Q: What does r²SCAN give for MgHfRhGa (F-43m)?
A: The average DOS within approximately ±0.4 eV of the Fermi level is 0.422 states/eV per atom.

Q: What does r²SCAN+SOC give for intermetallic Mg$_2$Sc$_2$Pd$_3$Pt$_9$ (I4/mmm)?
A: The average DOS within approximately ±0.4 eV of the Fermi level is 0.767 states/eV per atom.

Task: estimate the r²SCAN+SOC result for a zirconium substitutional on barium ($\mathrm{Zr_{Ba}}$) (14-fold site) in barium magnesium silicide (Ba$_2$Mg$_3$Si$_4$) (P$\bar{1}$) (1 out of 8).
Answer: average DOS within approximately ±0.4 eV of the Fermi level 0.327 states/eV per atom

Q: What does HISS give for Mo substituting for Fe in MnFe3Si4 (R3) (1 in 12)?
A: The average DOS within approximately ±0.4 eV of the Fermi level is 0.159 states/eV per atom, the electron spin polarization in an energy window around E$_F$ is 15.72 %, the net spin magnetic moment per cell is 29.96 μB and the maximum local spin moment is 3.167 μB.

Q: What does GGA-PBEsol give for S substituting for P in SrFe2P4 (I4/mmm) (1 in 16)?
A: The average DOS within approximately ±0.4 eV of the Fermi level is 0.562 states/eV per atom.

Task: estimate the DFT-LDA result for trinickel boride (Ni$_3$B) (P1).
Answer: average DOS within approximately ±0.4 eV of the Fermi level 0.852 states/eV per atom

Q: What does GGA-PBEsol give for intermetallic Sc$_3$Ir$_2$NiSn$_3$ (P$\bar{6}$2m) (remark: doubtful)?
A: The average DOS within approximately ±0.4 eV of the Fermi level is 0.310 states/eV per atom.

Task: estimate the HSE result for titanium nickel germanide (TiNi$_3$Ge$_2$) (P6$_3$/mmc).
Answer: average DOS within approximately ±0.4 eV of the Fermi level 0.490 states/eV per atom

Task: estimate the DFT-LDA result for an iron substitutional on indium ($\mathrm{Fe_{In}}$) in B1 indium phosphide (doped with 12.5% iron).
Answer: average DOS within approximately ±0.4 eV of the Fermi level 0.651 states/eV per atom, electron spin polarization in an energy window around E$_F$ -22.08 %, net spin magnetic moment per cell 2.72 μB and maximum local spin moment 2.450 μB

Task: estimate the HISS result for hafnium titanium nitride (Hf$_3$Ti$_4$N$_7$) (R$\bar{3}$m).
Answer: average DOS within approximately ±0.4 eV of the Fermi level 0.285 states/eV per atom

Task: estimate the WC+SOC result for an indium substitutional on magnesium ($\mathrm{In_{Mg}}$) (next to 8 Mg and 4 Sc) in intermetallic Mg$_5$Sc$_4$ (I4/mmm) (doped with 20% indium).
Answer: average DOS within approximately ±0.4 eV of the Fermi level 0.942 states/eV per atom

Q: What does WC give for C$_{12}$Hf$_3$Si$_6$WZr$_2$ (P31m)?
A: The average DOS within approximately ±0.4 eV of the Fermi level is 0.251 states/eV per atom.